Simulation summary

Calculations on 2H-cuprous aluminate (P6_3/mmc) (-4.5% uniaxial strain along [1-100]) with DFT (PBEsol) yield an energy relative to the unstrained cell of 19.20 meV/atom and a uniaxial stress, positive in tension of -13.35 GPa.

Calculations on In3Al2P4Sb (R3m) (+4.5% biaxial strain in the (0001) plane) with PET-OMAD-S (machine-learned potential) yield an energy relative to the unstrained cell of 36.65 meV/atom and a mean in-plane stress, positive in tension of 4.922 GPa.

Calculations on HfSnO4 (Cmmm) (-1.5% biaxial strain in the (100) plane) with r2SCAN meta-GGA yield an energy relative to the unstrained cell of 10.65 meV/atom and a mean in-plane stress, positive in tension of -9.137 GPa.

Calculations on trigonal AlAsSeSi (P3m1) (+2% uniaxial strain along [11-20]) with r2SCAN+D3(BJ) yield an energy relative to the unstrained cell of 3.209 meV/atom and a uniaxial stress, positive in tension of 2.125 GPa.

Calculations on rhombohedral ordered Ga0.8Al0.2P0.2As0.8 (R3m) (-2.25% biaxial strain in the (0001) plane) with r2SCAN meta-GGA yield an energy relative to the unstrained cell of 13.15 meV/atom and a mean in-plane stress, positive in tension of -4.363 GPa.

With DFT (PBEsol), we obtain for tetragonal ordered Ag2AuTa0.5Nb0.5S4 (P-4m2) (-3% biaxial strain in the (001) plane, other dimensions held) an energy relative to the unstrained cell of 12.34 meV/atom and a mean in-plane stress, positive in tension of -2.745 GPa.

Calculations on tetragonal ordered Hf0.5Zr0.5O2 (I-4m2) (+1.5% biaxial strain in the (001) plane, other dimensions held) with PET-MAD-S 1.6 (machine-learned potential) yield an energy relative to the unstrained cell of 8.498 meV/atom and a mean in-plane stress, positive in tension of 6.172 GPa.

With r2SCAN meta-GGA, we obtain for cubic PSc4Se3 (Pm-3m) (+2% biaxial strain in the (111) plane) an energy relative to the unstrained cell of 7.559 meV/atom and a mean in-plane stress, positive in tension of 2.976 GPa.

With optB86b-vdW+U, we obtain for CuAlTe2 (I-42d) (-2.4% biaxial strain in the (001) plane) an energy relative to the unstrained cell of 6.467 meV/atom and a mean in-plane stress, positive in tension of -1.597 GPa.

With TPSS, we obtain for orthorhombic ordered Sc0.25Ga0.5Al0.25N (Cmmm) (+3% biaxial strain in the (010) plane, other dimensions held) an energy relative to the unstrained cell of 23.13 meV/atom and a mean in-plane stress, positive in tension of 12.09 GPa.

Calculations on tetragonal digallium tritelluride (Ga2Te3) (I4_1md) (-1.5% biaxial strain in the (001) plane) with DFT-LDA yield an energy relative to the unstrained cell of 3.274 meV/atom and a mean in-plane stress, positive in tension of -1.060 GPa.

Calculations on monoclinic indium monoselenide (InSe) (C2/m) (-0.75% biaxial strain in the (100) plane) with rVV10 (remark: doubtful: it relaxed to a cell whose proportions differ from the given one's by over 8%) yield an energy relative to the unstrained cell of 0.513 meV/atom and a mean in-plane stress, positive in tension of -0.398 GPa.

With r2SCAN+D3(BJ), we obtain for rhombohedral ordered AlP0.5As0.25Sb0.25 (R3m) (+3% biaxial strain in the (0001) plane, other dimensions held) an energy relative to the unstrained cell of 22.88 meV/atom and a mean in-plane stress, positive in tension of 5.022 GPa.

With MS-PBEl, we obtain for tetragonal silicon disulfide (I-42d) (+1.6% biaxial strain in the (001) plane, other dimensions held) an energy relative to the unstrained cell of 1.576 meV/atom and a mean in-plane stress, positive in tension of 0.760 GPa.

With PET-OMat-S (machine-learned potential), we obtain for monoclinic CdHgMg2Te6Zn2 (P2) (-1.2% biaxial strain in the (001) plane) an energy relative to the unstrained cell of 2.168 meV/atom and a mean in-plane stress, positive in tension of -0.969 GPa.

Calculations on monoclinic ordered Sc0.5In0.5N (C2/m) (+1.2% uniaxial strain along [001]) with r2SCAN meta-GGA yield an energy relative to the unstrained cell of 1.439 meV/atom and a uniaxial stress, positive in tension of 3.399 GPa.

With r2SCAN+D3(BJ), we obtain for tetragonal Cu4ZrS4 (copper zirconium sulfide) (I-42m) (-0.8% biaxial strain in the (110) plane) an energy relative to the unstrained cell of 1.130 meV/atom and a mean in-plane stress, positive in tension of -1.272 GPa.

With CHGNet 0.3.0+D3(BJ) (machine-learned potential), we obtain for W3MoS5Se3 (P3m1) (+1.6% uniaxial strain along [11-20]) an energy relative to the unstrained cell of 1.425 meV/atom and a uniaxial stress, positive in tension of 1.609 GPa.

With DFT (PBEsol), we obtain for BaMg2SeS2 (Immm) (+3% uniaxial strain along [001]) an energy relative to the unstrained cell of 5.254 meV/atom and a uniaxial stress, positive in tension of 2.330 GPa.

Calculations on orthorhombic B2NP (Pmn2_1) (-0.75% uniaxial strain along [010]) with DFT (PBEsol) yield an energy relative to the unstrained cell of 0.900 meV/atom and a uniaxial stress, positive in tension of -4.315 GPa.

With PBEsol+D3, we obtain for trigonal ordered Hg0.25Mg0.75Se0.75Te0.25 (P3m1) (+1.2% biaxial strain in the (11-20) plane) an energy relative to the unstrained cell of 1.773 meV/atom and a mean in-plane stress, positive in tension of 0.671 GPa.

Calculations on rhombohedral AsGa4In3P6 (R3m) (+1.5% biaxial strain in the (0001) plane) with DFT (PBEsol) yield an energy relative to the unstrained cell of 4.819 meV/atom and a mean in-plane stress, positive in tension of 2.216 GPa.

Calculations on tetragonal hafnia (+1.8% shear strain between [001] and [110]) with MS-B86bl yield an energy relative to the unstrained cell of -0.077 meV/atom and a shear stress of -0.105 GPa.

Calculations on rhombohedral BTO (-2.4% uniaxial strain along [1-100], other dimensions held) with r2SCAN meta-GGA yield an energy relative to the unstrained cell of 7.257 meV/atom and a uniaxial stress, positive in tension of -7.215 GPa.

Calculations on triclinic ordered ZnGePSb0.5As0.5 (P1) (+0.8% biaxial strain in the (001) plane) with r2SCAN+D3(BJ)-ATM yield an energy relative to the unstrained cell of 1.017 meV/atom and a mean in-plane stress, positive in tension of 0.908 GPa.

With vdW-DF-cx, we obtain for trigonal ordered Mg0.25Zn0.75Se0.5Te0.5 (P3m1) (-3.6% biaxial strain in the (0001) plane) an energy relative to the unstrained cell of 20.45 meV/atom and a mean in-plane stress, positive in tension of -3.568 GPa.

With EAM (force field), we obtain for tetragonal Ti-Cu compound Ti3Cu4 (I4/mmm) (-2% biaxial strain in the (001) plane) (remark: doubtful: it relaxed to a cell whose proportions differ from the given one's by over 8%) an energy relative to the unstrained cell of 2.408 meV/atom and a mean in-plane stress, positive in tension of -1.259 GPa.

With rigid-ion Morse (force field), we obtain for rutile GeO2 (P42/mnm) (+0.8% uniaxial strain along [001]) an energy relative to the unstrained cell of 0.849 meV/atom and a uniaxial stress, positive in tension of 3.609 GPa.

With DFT (PBEsol), we obtain for BaSrTe2 (R-3m) (+3% uniaxial strain along [11-20]) an energy relative to the unstrained cell of 4.186 meV/atom and a uniaxial stress, positive in tension of 1.159 GPa.

Calculations on triclinic Al2Be2NP5Si2 (P1) (-2.4% uniaxial strain along [100]) with DFT (PBEsol) yield an energy relative to the unstrained cell of 4.837 meV/atom and a uniaxial stress, positive in tension of -4.080 GPa.

With PET-OMAD-S (machine-learned potential), we obtain for orthorhombic CuO2Sr (-3% biaxial strain in the (010) plane, other dimensions held) an energy relative to the unstrained cell of 17.39 meV/atom and a mean in-plane stress, positive in tension of -7.158 GPa.

Calculations on MgBi2O6 (P42/mnm) (+1% biaxial strain in the (001) plane) with r2SCAN meta-GGA yield an energy relative to the unstrained cell of 1.727 meV/atom and a mean in-plane stress, positive in tension of 2.157 GPa.